Computed values

crystal  symmetry  theory  remark  result
In2Zr8C3N3  P-3m1, No. 164  r²SCAN  -  unscreened free-electron (Drude) plasma energy 2.63 eV; minimum Drude plasma frequency over polarization directions 1.72 eV; first (lowest) plasmon energy 14.87 eV; solar-weighted absorptance of an optically thick sample 44 %; visible transmittance T_vis at a film thickness of 10 nm 23 %; spectral width of the indefinite-permittivity range 0.00 eV
Y3BSe2  Fddd, No. 70  r²SCAN  -  V/N 22.7 A^3/atom
GaZnHf  P63/mmc, No. 194  r²SCAN  -  hafnium electric field gradient (Vzz) -26.4 ×10²¹ V/m²; (Vxx − Vyy)/Vzz at the Hf site 0.00; absolute value of the nuclear quadrupole coupling constant of hafnium 2154 MHz; max. NQR freq. (Hf) 462 MHz; zinc electric field gradient (Vzz) 2.85 ×10²¹ V/m²; (Vxx − Vyy)/Vzz at the Zn site 0.00
V12RhSn3  Pmmm  r²SCAN  -  average volume of vanadium atoms by Bader partitioning 12.5 Å3; average volume of rhodium atoms by Bader partitioning 21.1 Å3; average volume of tin atoms by Bader partitioning 22.2 Å3
Ba2Sr6Ca3  Immm  r²SCAN  -  Ba 5d contribution to N(EF) in states per eV per Ba atom 0.74; Sr 4d contribution to N(EF) in states per eV per Sr atom 0.76; Ca 3d contribution to N(EF) in states per eV per Ca atom 0.58
Na2MgSe2  Ibam  r2SCAN+rVV10  -  calculated VBM–CBM gap 2.84 eV
CrCe2Rb3S6  C2/m, No. 12  r2SCAN+rVV10  -  calculated minimum direct band gap 0.19 eV
BaLi2AsH  Cmcm, No. 63  r2SCAN shifted to the HSE06 gap  -  static refractive index n(0) 2.62; clamped-ion dielectric permittivity ε(∞) 6.87; refractive index n (λ = 589 nm) 3.02; long-wavelength birefringence 0.218; birefringence (λ = 589 nm) 0.300; direct absorption edge (α = 1 μm⁻¹) 2.10 eV
Nd3Ti4O12  Pnma  HSE  4f levels left out  calculated VBM–CBM gap 1.38 eV
AlFrSe2  C2/c, No. 15  r2SCAN+rVV10  -  electron effective mass 0.25 m₀
rankinite (tricalcium disilicate)  -  GW (G0W0@r2SCAN)  -  calculated VBM–CBM gap 7.42 eV
CoLi3Na3Br8  R-3m, No. 166  r2SCAN+U+rVV10  -  highest spin moment in any atom-centred sphere 2.69 μ_B